Simulation summary

the conversion of adsorbed HCOOH to adsorbed CHOH plus adsorbed oxygen on Ir(111) covered beforehand by 1.9 hfac per nm² (1.61 nm² cell, hfac: hexafluoroacetylacetonate) was studied in r2SCAN+rVV10//rev-vdW-DF2 (remark: the same calculation in rev-vdW-DF2 missed its lab check on clean surfaces' barriers), where its barrier height from the adsorbed reactant to the transition state equals 0.89 eV and its reverse activation barrier from the separately adsorbed products equals 0.81 eV.
A substitutional magnesium atom paired with a substitutional silicon atom in carbon (C) (space group Fd-3m, no. 227) (charge -1, spin 1/2, about Cs symmetry, nucleus: C with 4 C at 1.55 to 1.58 Å, 2.56 Å from the atom with the most spin, mean of 2 alike) was studied in r2SCAN on HSE06 geometries, where its site spin magnetisation (Voronoi-cell integration) equals 0.013 electrons.
the gas-phase abstraction Al(N(CH3)2)3 + Br → Al(CH3NCH2)(N(CH3)2)2 + HBr was studied in ωB97X-D3(BJ), where its Hirshfeld charge of Al in the first product equals 0.59 e, its Br-H distance (new bond, second product) equals 1.42 angstrom, its MBO of the newly formed Br–H bond in product 2 equals 0.99 and its net charge on Br in the second product from Hirshfeld population analysis equals -0.10 e.
Within r2SCAN+rVV10, one Sr atom on free-standing monolayer 1H-MoTe2 with one Mo vacancy (where it lands) (remark: this method missed its lab check) is found to have a perpendicular distance from the mid-plane of the sheet of 3.84 angstrom.
Silver substituting for aluminum in luzonite Ga0.75Al0.25As (space group P-43m, no. 215) (an ordered alloy) was studied in HSE06 (remark: unreliable, as a larger cell changes the relaxation energy greatly), where its d_FC (electron capture, initial charge state -1) equals 0.16 eV and its mean phonon energy ħω for electron capture at q = -1 equals 20 meV.
Within LAK on r2SCAN geometries, an O atom (neighbours Ga at 1.85 Å (which has 4 O), Ga at 1.88 Å (3 O), Ga at 1.90 Å (5 O); 5.4 Å from the defect) at an O vacancy holding one H (charge 0; as H on metal; the missing O was bonded to 3 Ga; nearest metals Ga at 2.0 Å, Ga at 2.1 Å, Ga at 2.1 Å, Ga at 3.0 Å and Ga at 3.2 Å) in a-Ga2O3 (remark: not checked against measurements; a learned potential made the glass; this form is never the stable one in HSE06) is found to have an isotropic ¹⁷O hyperfine constant a_iso of -45.6 MHz, a principal ¹⁷O HFCC (smallest in magnitude) of -35.6 MHz, a ¹⁷O HFC tensor principal value of intermediate magnitude of -35.8 MHz and a principal value of A(¹⁷O) with the largest magnitude of -65.3 MHz.
the Ru(CO)2* fragmentation step giving Ru(CO)* + CO* on an Ru(0001) slab was studied in harmonic transition-state theory on RPBE//rev-vdW-DF2 (remark: a ligand is bound by another atom than usual), where its log₁₀ of the forward rate constant k_f (s⁻¹) at 200 °C equals 12.1, its log₁₀ of the forward rate constant k_f (s⁻¹) at 300 °C equals 12.4 and its log₁₀ of the forward rate constant k_f (s⁻¹) at 400 °C equals 12.6.
Boron substituting for gallium paired with a gallium monovacancy in zinc blende gallium(III) arsenide (space group F-43m, no. 216) (charge 0, spin 3/2, about Cs symmetry, nucleus: As with 3 Ga at 2.45 to 2.46 Å, 4.33 Å from the atom with the most spin) was studied in r2SCAN on HSE06 geometries (remark: the ground state is unsure; the isotropic part lacks core polarization; in a test radical the isotropic part was over 25% off the all-electron value), where its ⁷⁵As isotropic hyperfine coupling constant a_iso equals 106 MHz and its ⁷⁵As anisotropic hyperfine constant b (A∥ = a + 2b) equals 57.8 MHz.